Computed values

Within a collision-limit estimate on CCSD(T)//PBE0-D3(BJ), the gas-phase reaction CoCp(C2Me2)(CO) → CoCp(CO) + butyne (C2Me2: 2-butyne, butyne: 2-butyne) (remark: not checked against measurements; a large T1 diagnostic) is found to have an upper limit of log10 k∞ (k∞ in s⁻¹) at 200 °C of 4.7, an upper limit of log10 k∞ (k∞ in s⁻¹) at 300 °C of 7.2 and an upper limit of log10 k∞ (k∞ in s⁻¹) at 400 °C of 9.0.

the gas-phase reaction HfEt4 → HfEt3 + Et was studied in a collision-limit estimate on r2SCAN-D4//PBE0-D3(BJ) (remark: not checked against measurements), where its upper limit of log10 k∞ (k∞ in s⁻¹) at 200 °C equals -12.6, its upper limit of log10 k∞ (k∞ in s⁻¹) at 300 °C equals -7.0 and its upper limit of log10 k∞ (k∞ in s⁻¹) at 400 °C equals -3.1.

the gas-phase reaction AlCl3(PH3) → AlCl3 + PH3 was studied in a collision-limit estimate on CCSD(T)//PBE0-D3(BJ) (remark: not checked against measurements), where its upper limit of log10 k∞ (k∞ in s⁻¹) at 200 °C equals 9.0, its upper limit of log10 k∞ (k∞ in s⁻¹) at 300 °C equals 10.4 and its upper limit of log10 k∞ (k∞ in s⁻¹) at 400 °C equals 11.4.

the gas-phase reaction WF5(NHMe) → WF5 + NHMe was studied in a collision-limit estimate on ωB97M(2)//PBE0-D3(BJ) (remark: not checked against measurements), where its upper limit of log10 k∞ (k∞ in s⁻¹) at 200 °C equals -15.9, its upper limit of log10 k∞ (k∞ in s⁻¹) at 300 °C equals -9.6 and its upper limit of log10 k∞ (k∞ in s⁻¹) at 400 °C equals -5.2.

Within a collision-limit estimate on CCSD(T)//PBE0-D3(BJ), the gas-phase reaction InH2Ph → InH2 + Ph (remark: not checked against measurements) is found to have an upper limit of log10 k∞ (k∞ in s⁻¹) at 200 °C of -16.6, an upper limit of log10 k∞ (k∞ in s⁻¹) at 300 °C of -10.6 and an upper limit of log10 k∞ (k∞ in s⁻¹) at 400 °C of -6.4.

the gas-phase reaction Hf(NMe2)4 → Hf(NMe2)3 + NMe2 was studied in a collision-limit estimate on CCSD(T)//PBE0-D3(BJ) (remark: not checked against measurements), where its upper limit of log10 k∞ (k∞ in s⁻¹) at 200 °C equals -24.3, its upper limit of log10 k∞ (k∞ in s⁻¹) at 300 °C equals -16.7 and its upper limit of log10 k∞ (k∞ in s⁻¹) at 400 °C equals -11.3.

the gas-phase reaction IrCp(CO)(PMe3) → IrCp(CO) + PMe3 was studied in a collision-limit estimate on ωB97M(2)//PBE0-D3(BJ) (remark: not checked against measurements; a ground state's spin is unsure), where its upper limit of log10 k∞ (k∞ in s⁻¹) at 200 °C equals -16.3, its upper limit of log10 k∞ (k∞ in s⁻¹) at 300 °C equals -10.1 and its upper limit of log10 k∞ (k∞ in s⁻¹) at 400 °C equals -5.7.

Within a collision-limit estimate on CCSD(T)//PBE0-D3(BJ), the gas-phase reaction Si(CF3)4 → Si(CF3)3 + CF3 (remark: not checked against measurements) is found to have an upper limit of log10 k∞ (k∞ in s⁻¹) at 200 °C of -17.7, an upper limit of log10 k∞ (k∞ in s⁻¹) at 300 °C of -11.0 and an upper limit of log10 k∞ (k∞ in s⁻¹) at 400 °C of -6.4.

the gas-phase reaction Se(OEt)2 → Se(OEt) + OEt was studied in a collision-limit estimate on ωB97M-V//PBE0-D3(BJ) (remark: not checked against measurements), where its upper limit of log10 k∞ (k∞ in s⁻¹) at 200 °C equals -5.6, its upper limit of log10 k∞ (k∞ in s⁻¹) at 300 °C equals -1.1 and its upper limit of log10 k∞ (k∞ in s⁻¹) at 400 °C equals 2.1.

the gas-phase reaction SiCl2(SMe2) → SiCl2 + Me2S was studied in a collision-limit estimate on PBE0-D3(BJ) (remark: not checked against measurements), where its upper limit of log10 k∞ (k∞ in s⁻¹) at 200 °C equals 8.5, its upper limit of log10 k∞ (k∞ in s⁻¹) at 300 °C equals 10.1 and its upper limit of log10 k∞ (k∞ in s⁻¹) at 400 °C equals 11.2.

the gas-phase reaction ZrF(OH)3 → ZrF(OH)2 + OH was studied in a collision-limit estimate on PBE0-D3(BJ) (remark: not checked against measurements), where its upper limit of log10 k∞ (k∞ in s⁻¹) at 200 °C equals -39.0, its upper limit of log10 k∞ (k∞ in s⁻¹) at 300 °C equals -29.2 and its upper limit of log10 k∞ (k∞ in s⁻¹) at 400 °C equals -22.4.

the gas-phase reaction MoCl5(SMe) → MoCl5 + SMe was studied in a collision-limit estimate on ωB97M-V//PBE0-D3(BJ) (remark: not checked against measurements; unsure, as CCSD(T) disagrees; spin-contaminated; the program warned about an electronic state; at the collision or kT/h limit), where its upper limit of log10 k∞ (k∞ in s⁻¹) at 300 °C equals 13.1 and its upper limit of log10 k∞ (k∞ in s⁻¹) at 400 °C equals 13.1.

the gas-phase reaction SbH2(iPr) → SbH2 + iPr was studied in a collision-limit estimate on r2SCAN-D4//PBE0-D3(BJ) (remark: not checked against measurements), where its upper limit of log10 k∞ (k∞ in s⁻¹) at 200 °C equals -1.8, its upper limit of log10 k∞ (k∞ in s⁻¹) at 300 °C equals 1.7 and its upper limit of log10 k∞ (k∞ in s⁻¹) at 400 °C equals 4.2.

the gas-phase reaction SbH2(NHtBu) → SbH2 + NHtBu was studied in a collision-limit estimate on ωB97M-V//PBE0-D3(BJ) (remark: not checked against measurements), where its upper limit of log10 k∞ (k∞ in s⁻¹) at 200 °C equals -6.4, its upper limit of log10 k∞ (k∞ in s⁻¹) at 300 °C equals -2.0 and its upper limit of log10 k∞ (k∞ in s⁻¹) at 400 °C equals 1.1.

the gas-phase reaction MgMe2 → MgMe + Me was studied in a collision-limit estimate on CCSD(T)//PBE0-D3(BJ) (remark: not checked against measurements), where its upper limit of log10 k∞ (k∞ in s⁻¹) at 200 °C equals -12.3, its upper limit of log10 k∞ (k∞ in s⁻¹) at 300 °C equals -7.2 and its upper limit of log10 k∞ (k∞ in s⁻¹) at 400 °C equals -3.5.

the gas-phase reaction CrI2 → CrI + I was studied in a collision-limit estimate on CCSD(T)//PBE0-D3(BJ) (remark: not checked against measurements; the program warned about an electronic state), where its upper limit of log10 k∞ (k∞ in s⁻¹) at 200 °C equals -10.1, its upper limit of log10 k∞ (k∞ in s⁻¹) at 300 °C equals -5.6 and its upper limit of log10 k∞ (k∞ in s⁻¹) at 400 °C equals -2.5.

the gas-phase reaction Si(NMe2)3(Me-amd) → Si(NMe2)3 + Me-amd (Me-amd: N,N'-dimethylacetamidinato) was studied in a collision-limit estimate on PBE0-D3(BJ) (remark: not checked against measurements), where its upper limit of log10 k∞ (k∞ in s⁻¹) at 200 °C equals -21.1, its upper limit of log10 k∞ (k∞ in s⁻¹) at 300 °C equals -13.7 and its upper limit of log10 k∞ (k∞ in s⁻¹) at 400 °C equals -8.5.

the gas-phase reaction PdMe2(cod) → PdMe2 + cod (cod: 1,5-cyclooctadiene) was studied in a collision-limit estimate on ωB97M(2)//PBE0-D3(BJ) (remark: not checked against measurements), where its upper limit of log10 k∞ (k∞ in s⁻¹) at 200 °C equals -0.6, its upper limit of log10 k∞ (k∞ in s⁻¹) at 300 °C equals 2.9 and its upper limit of log10 k∞ (k∞ in s⁻¹) at 400 °C equals 5.3.

the gas-phase reaction PbMe4 → PbMe3 + Me was studied in a collision-limit estimate on CCSD(T)//PBE0-D3(BJ) (remark: not checked against measurements), where its upper limit of log10 k∞ (k∞ in s⁻¹) at 200 °C equals -7.7, its upper limit of log10 k∞ (k∞ in s⁻¹) at 300 °C equals -3.1 and its upper limit of log10 k∞ (k∞ in s⁻¹) at 400 °C equals 0.2.

Within a collision-limit estimate on ωB97M(2)//PBE0-D3(BJ), the gas-phase reaction BCl2(Me-amd) → BCl2 + Me-amd (Me-amd: N,N'-dimethylacetamidinato) (remark: not checked against measurements) is found to have an upper limit of log10 k∞ (k∞ in s⁻¹) at 200 °C of -38.4, an upper limit of log10 k∞ (k∞ in s⁻¹) at 300 °C of -28.3 and an upper limit of log10 k∞ (k∞ in s⁻¹) at 400 °C of -21.1.

the gas-phase reaction [Al(SiH3)3]2 → 2 Al(SiH3)3 was studied in a collision-limit estimate on CCSD(T)//PBE0-D3(BJ) (remark: not checked against measurements), where its upper limit of log10 k∞ (k∞ in s⁻¹) at 200 °C equals 10.4 and its upper limit of log10 k∞ (k∞ in s⁻¹) at 300 °C equals 12.3.

Within a collision-limit estimate on ωB97M-V//PBE0-D3(BJ), the gas-phase reaction PH2(NEt2) → PH2 + NEt2 (remark: not checked against measurements) is found to have an upper limit of log10 k∞ (k∞ in s⁻¹) at 200 °C of -11.3, an upper limit of log10 k∞ (k∞ in s⁻¹) at 300 °C of -6.1 and an upper limit of log10 k∞ (k∞ in s⁻¹) at 400 °C of -2.4.

Within a collision-limit estimate on ωB97M-V//PBE0-D3(BJ), the gas-phase reaction Te(SiMe3)2 → Te(SiMe3) + SiMe3 (remark: not checked against measurements; spin-orbit coupling is treated only roughly) is found to have an upper limit of log10 k∞ (k∞ in s⁻¹) at 200 °C of -12.4, an upper limit of log10 k∞ (k∞ in s⁻¹) at 300 °C of -6.8 and an upper limit of log10 k∞ (k∞ in s⁻¹) at 400 °C of -2.9.

the gas-phase reaction Ge(NH2)4 → Ge(NH2)3 + NH2 was studied in a collision-limit estimate on ωB97M-V//PBE0-D3(BJ) (remark: not checked against measurements), where its upper limit of log10 k∞ (k∞ in s⁻¹) at 200 °C equals -21.2, its upper limit of log10 k∞ (k∞ in s⁻¹) at 300 °C equals -14.1 and its upper limit of log10 k∞ (k∞ in s⁻¹) at 400 °C equals -9.2.